{"formula": "amorphous Ru₅₀Ti₅₀ with one Ru atom replaced by Ge", "case": "mean value over the sites sampled", "xc": "RPBE on r2SCAN geometries", "remark": "the same calculation in r2SCAN missed its lab check; a learned potential made the glass; sites were chosen for an easy hop of the host's atom", "excess activation energy of vacancy-mediated hopping over Ru's own (hop barrier difference less vacancy binding) [eV]": -0.28}
{"formula": "GaAs", "case": "Ga-on-As antisite paired with Te at the As position, charge 0, spin 1/2, about Cs symmetry, nucleus: Te with 4 Ga at 2.67 to 2.77 Å, part of the defect, 3.94 Å from the atom with the most spin", "xc": "hybrid DFT (HSE06)", "remark": "the isotropic part lacks core polarization; in a test radical the isotropic part was over 25% off the all-electron value", "isotropic ¹²⁵Te hyperfine coupling a [MHz]": -186, "anisotropic ¹²⁵Te hyperfine constant b (A∥ = a + 2b) [MHz]": -56.9}
{"formula": "TiSi₂O₆ in non-crystalline form", "case": "reaction Ti-O + NH3 → Ti-NH2 + H-O of one molecule with one Ti-O bond, for one 1.93 Å Ti–O linkage taken as typical, its target Ti having 5 bonds to O and its leaving O bridging 3 Ti at 92° and 128° to the linkage, with the molecule at the site before reaction", "xc": "r2SCAN+rVV10", "remark": "a learned potential made the glass; other bonds change too", "d(Ti–O) between the attacked and leaving atoms [Å]": 1.84, "distance between the attacked Ti and the N of the molecule [Å]": 3.29, "interatomic distance between the reacting molecule's N and the migrating H [Å]": 1.02, "distance of the transferred hydrogen atom from the leaving oxygen atom [Å]": 2.92}
{"formula": "θ-Al2O3", "sg": "C2/m", "case": "N on O's site next to a vacancy of O, charge 0, spin 1/2, on the O site with 3 Al at a mean 1.83 Å and the O site with 4 Al at a mean 1.93 Å, about Cs symmetry, nucleus: O with 3 Al at 1.75 to 1.87 Å, 3.41 Å from the atom with the most spin, mean of 2 alike", "xc": "PBEsol on HSE06 geometries", "remark": "this charge is never the stable one", "isotropic hyperfine parameter a for ¹⁷O [MHz]": -8.26, "¹⁷O anisotropic hfi parameter (A∥ − a)/2 [MHz]": -1.94, "nuclear quadrupole coupling constant of ¹⁷O [MHz]": 3.75, "net unpaired spin inside the atomic Voronoi polyhedron [electrons]": 0.019}
{"formula": "amorphous In-Ga-Zn-O (In:Ga:Zn = 1:2:1)", "case": "O atom (bonded to 3 In and 1 Ga; 3.22 Å from the defect) at an O vacancy (charge +2; the missing O was bonded to 1 In, 1 Ga and 1 Zn; nearest metals In at 2.1 Å, Zn at 2.3 Å, Ga at 2.6 Å, Ga at 3.7 Å and Ga at 3.9 Å)", "xc": "DFT (r2SCAN)", "remark": "not checked against measurements; a learned potential made the glass; without the cell's charged background, about 0.2 eV higher per unit of positive charge; with the core hole its sign may differ", "initial-state contribution to the O 1s binding energy shift from the average over O atoms in the defect-free film [eV]": 0.13, "change in the atom's initial-state O 1s binding energy on introducing the defect [eV]": 0.07}
{"formula": "B-O bond of B(OH)F-OSi(OH)₃ (model cluster of borosilicate glass) cleaved in water by HF with added HCl", "case": "explicit solvation by 3 extra waters, 1 molar etchant in preassociated form, associative channel", "xc": "ωB97M-V/SMD//B3LYP-D4", "remark": "this method missed its lab check", "Gibbs free energy of the reactant complex relative to the separated reactants at 25 °C [kJ mol⁻¹]": 15.0, "ΔG at 25 °C from the separated reactants to the first transition state (B–F bond formation with hydrogen transfer) [kJ mol⁻¹]": 28.7, "free-energy difference at 25 °C (first intermediate, an adduct, minus separated reactants) [kJ mol⁻¹]": -2.0, "G(INT2, adduct) − G(separated reactants) at 25 °C [kJ mol⁻¹]": -5.7, "G_rel of the product complex (25 °C, reference: infinitely separated reactants) [kJ mol⁻¹]": -5.9}
{"formula": "amorphous In-Ga-Zn-O (In:Ga:Zn = 5:1:6)", "case": "H atom (of a hydroxyl; nearest O at 0.971 and 2.31 Å; its O has In at 2.18 Å (which has 5 O), In at 2.22 Å (6 O), In at 2.55 Å (6 O)) at interstitial H (charge +1; as a hydroxyl; nearest metals In at 2.6 Å, In at 2.7 Å, In at 2.7 Å, Zn at 2.9 Å and Ga at 2.9 Å)", "xc": "LAK on r2SCAN geometries", "remark": "such values missed their lab check, which had only other elements; a learned potential made the glass; includes a lasting rearrangement of the glass", "C_Q(²H) [MHz]": 0.287, "EFG asymmetry parameter η": 0.03}
{"formula": "the gas-phase oxidative addition Ir(EtCp)(CO) + H2O → IrH(EtCp)(OH)(CO)", "xc": "r2SCAN-D4//ωB97X-D3(BJ)", "remark": "the same calculation in ωB97M-V missed its lab check on transition metals' reaction enthalpies; strong spin-orbit coupling is left out", "heat of reaction ΔH at 298 K [kJ mol⁻¹]": -139.9}
{"formula": "subsurface interstitial B under the Si-terminated NbSi2(10-12) surface", "case": "1.0 B atoms/nm², most stable site up to 2.15 Å deep", "xc": "BEEF-vdW on rescaled rev-vdW-DF2 geometries", "remark": "the same calculation in rev-vdW-DF2 missed its lab check on pure metals", "energy change on absorbing one boron atom from BH₃ gas, leaving 3/2 H₂ in the gas phase (negative if energy is released) [eV]": -0.83, "energy with respect to surface-adsorbed B [eV]": 0.18}
{"formula": "amorphous indium gallium oxide with an atomic In:Ga ratio of 1:5", "case": "60 Ga atoms, non-defective cell, melt-quench realization 7", "xc": "r2SCAN with semicore states", "remark": "such values missed their lab check; a learned potential made the glass", "⁷¹Ga C_Q magnitude averaged over all sites [MHz]": 18.4, "mean absolute ⁷¹Ga quadrupolar coupling constant C_Q over the 26 sites coordinated by 4 O atoms [MHz]": 19.7, "mean absolute ⁷¹Ga quadrupolar coupling constant C_Q over the 29 sites coordinated by 5 O atoms [MHz]": 17.6, "mean absolute ⁷¹Ga quadrupolar coupling constant C_Q over the 5 sites coordinated by 6 O atoms [MHz]": 15.5}
{"formula": "cubic ZrN", "sg": "Fm-3m", "case": "substitutional C on the N site at the coherent (111) twin boundary with the mirror plane on the cation layer", "xc": "DFT (r2SCAN)", "remark": "not checked against measurements; the reference site may not be converged", "segregation energy at the site closest to the fault plane (negative = bound) [eV]": 0.083, "minimum segregation energy among sites near the fault, negative if attractive [eV]": -0.038, "change in fault energy per 1% of sites, estimated for a dilute random solid solution [mJ/m²]": 3.0}
{"formula": "orthorhombic HfO₂", "sg": "Pca2₁", "case": "N at the O position, 4-coordinate O site, mean O–Hf bond length 2.18 Å, spin-only moments 0 μB (charge +7) and 1 μB (charge +6)", "xc": "HISS", "remark": "it has rearranged away from the named sites; a lower electronic state was found; one charge is never the lowest (negative U); an unsure charge correction; the carrier changes its orbital on the way; one vibration describes it poorly; a lower structure may be missing; from an extrapolated curve; such barriers missed their lab check, and real ones can be far lower", "classical activation energy for electron capture at charge +7, from the CC diagram [eV]": 0.00}
{"formula": "Ti2CN", "sg": "I41/amd", "case": "interstitial Os, an ordered alloy", "xc": "PBEsol on r2SCAN geometries", "remark": "not checked against measurements", "heat of solution of Os from bulk osmium [eV]": 10.06}
{"formula": "Rh (fcc) sigma-9 (114)[1-10] symmetric tilt boundary containing Sn", "case": "one solute per 1.23 nm² of boundary area", "xc": "DFT (PBEsol)", "remark": "only its sign in r2SCAN was checked against measurements; the fracture surfaces are metastable", "Rice-Wang change in work of separation per solute atom, solute left in its as-cleaved position (negative if embrittling) [eV]": -0.29}
{"formula": "*RuH₂(PF₃)₄ decomposition to *RuH₂(PF₃)₃ + *PF₃ over the Al-terminated (100) facet of RuAl already covered by 13.6 H adatoms per nm²", "case": "periodic surface cell of 1.61 square nanometres", "xc": "harmonic transition-state theory on r2SCAN+rVV10//rev-vdW-DF2", "remark": "the same calculation in rev-vdW-DF2 missed its lab check on clean surfaces' barriers; an adsorbed state may be short-lived; it may split as it lands; only an estimate, as no saddle converged; may be too fast, as any rise to the separated fragments isn't counted", "log₁₀ of the forward rate constant kf (s⁻¹) at 200 °C": 6.9, "log₁₀ of the forward rate constant kf (s⁻¹) at 300 °C": 8.2, "log₁₀ of the forward rate constant kf (s⁻¹) at 400 °C": 9.1}
{"formula": "amorphous TaB₂ with one Ta atom replaced by P", "case": "mean value over the sites sampled", "xc": "RPBE on r2SCAN geometries", "remark": "not checked against measurements; a learned potential made the glass; some hops differ from the host atom's; only 2 sites gave a value; sites were chosen for an easy hop of the host's atom", "excess activation energy of vacancy-mediated hopping over Ta's own (hop barrier difference less vacancy binding) [eV]": -1.87}
{"formula": "otherwise clean Ge(001)-2×1 at ε∥ = −3.0%", "case": "reaction SiH2Cl* → SiH2* + Cl* (decomposition of an adsorbed fragment; the group's Cl moves to a surface Ge atom that is three or more bonds from its site, and its Si atom bonds to a surface Ge atom that is two bonds from its site) at the two atoms of one dimer (Ge-SiH2Cl and Ge-Cl), 2.41 nm² simulation cell", "xc": "r2SCAN+rVV10", "remark": "this method missed its lab check on barriers; a higher saddle may lie on the way; a state with two lone dangling bonds may have a lower, spin-polarized form; other bonds change too; the reference surface relaxed to a lower form", "barrier height [eV]": 1.20, "reverse activation energy [eV]": 0.70}
{"formula": "InGaZnO₄", "case": "O knock-on, layered, Ga/Zn-ordered structure, axes b < a < c, bonded to 1 Ga and 3 In, 182-atom cell at 0 K, kicked along [-1 0.76 0.51], 20° from pointing at a bonded neighbour, on a line that passes 0.8 Å from the In atom 2.1 Å ahead, one trajectory after a recoil of 29.7 eV", "xc": "r2SCAN molecular dynamics", "number of gallium vacancies remaining": 0.00, "number of indium vacancies remaining": 0.00, "number of oxygen vacancies remaining": 1, "number of zinc vacancies remaining": 0.00, "number of displaced atoms remaining (interstitial, off-site or antisite)": 2, "number of replacement atoms (excluding antisites)": 1}
{"formula": "amorphous Si₂N₂O terminated with 1.7 NH₂, 3.4 OH and 3.4 NH groups per nm²", "case": "etch step (*O)SiF3 + HCl(g) → *OH + SiClF3(g) (HCl breaking the last Si-O back bond; once the site has reacted with 2 HF; the site also has a dative bond to *NH2), at the Si whose 1.77 Å bond ruptures, initially bound to F at 1.64, 1.64 and 1.67 Å, N at 1.75 Å and O at 1.77 Å, lateral cell area 1.18 nm²", "xc": "HSE06-D3(BJ)//r2SCAN+rVV10", "remark": "not checked against measurements; a proton is already shared or passed in the adsorbed state; one patch of a glass that a learned potential made; one site of one small amorphous model; other bonds change too; the reference surface relaxed to a lower form; the surface is metastable, as it has a lower form", "reactant adsorption energy (negative if bound) [eV]": -0.66}
{"formula": "bixbyite In2O3", "sg": "Ia-3", "case": "C on O's site, net spin 1 μB at charge +5 and 0 μB at charge +4, in a metastable form at charge +4", "xc": "DFT (r2SCAN)", "remark": "it has rearranged away from the named sites; one charge is never the lowest (negative U); the same atoms are lower as another defect; an unsure charge correction; the host also self-traps holes; from an extrapolated curve; such barriers missed their lab check, and real ones can be far lower", "Marcus barrier for hole capture in charge state +4 [eV]": 0.01}
{"formula": "La,Gd-codoped polar orthorhombic (Pca2_1) Hf₀.₅Zr₀.₅O₂ with La on 6.25% and Gd on 6.25% of the cation sites and compensating vacancies on 3.12% of the O sites", "case": "no applied stress, random alloy modelled by one Hf₁₄Zr₁₄La₂Gd₂O₆₂ SQS, single-domain, axis convention: 1 the longest axis, 3 parallel to P on the fluorite-referenced branch", "xc": "DFT (r2SCAN)", "remark": "not checked against measurements", "piezoelectric strain constant d33 [pm/V]": -1.2, "piezoelectric strain constant d31 [pm/V]": -0.9, "piezoelectric strain constant d32 [pm/V]": -2.2, "piezoelectric strain constant d15 [pm/V]": 1.7, "piezoelectric strain constant d24 [pm/V]": 9.0, "thin-film piezoelectric coefficient d33,f along c, substrate-clamped [pm/V]": -2.18}
{"formula": "reaction Ti(CH3)Cl3(g) + 33/8 SiH2I2(g) → TiSi2(s) + 1/4 SiI3CH3(g) + 15/8 SiI4(g) + 9/4 H2(g) + 3/4 CH4(g) + 3 HCl(g)", "xc": "optB88-vdW//rev-vdW-DF2", "remark": "this method missed its lab check, putting depositions too far uphill", "reaction energy (electronic) [eV]": 1.48, "thermodynamic driving force as ΔG of reaction at 200 °C, each gas at 1 bar [eV]": 0.32, "thermodynamic driving force as ΔG of reaction at 300 °C, each gas at 1 bar [eV]": 0.08, "thermodynamic driving force as ΔG of reaction at 400 °C, each gas at 1 bar [eV]": -0.16}
{"formula": "amorphous In-Ga-Zn-O (In:Ga:Zn = 2:1:3)", "case": "Zn atom (bonded to 4 O; 3.56 Å from the defect) at an O vacancy holding one H (charge -1; as H on metal; the missing O was bonded to 2 In and 1 Ga; nearest metals In at 1.9 Å, Ga at 1.9 Å, In at 2.4 Å, Zn at 2.6 Å and Zn at 3.3 Å)", "xc": "HSE06 on r2SCAN geometries", "remark": "such values missed their lab check; a learned potential made the glass; it may ionize in a larger cell; metals trap two of the electrons, and in HSE06 such forms are almost never as stable as charge +1; the sign means little, as η is near 1", "C_Q(⁶⁷Zn) [MHz]": 13.1}
{"formula": "(0001) surface of α-quartz (SiO₂) with 9.7 geminal silanol groups per nm²", "case": "Ga atom (bonded to 3 Cl, and to O of the surface) of intact adsorbed GaCl3, 0.70 nm⁻² coverage", "xc": "r2SCAN ΔSCF on r2SCAN+rVV10 geometries", "remark": "its lab check passed, but had no case like this; its calibration, in a metal, may not carry over", "Ga 2p3/2 binding energy (referenced to the vacuum level of the adsorbate-free surface, calibrated to one measured line) [eV]": 1124.42}